At the PBEsol level, triclinic Ca3Hf3Sb2P4 (P-1) shows a lowest zone-centre optic mode frequency (negative when imaginary) of 75.32 cm^-1.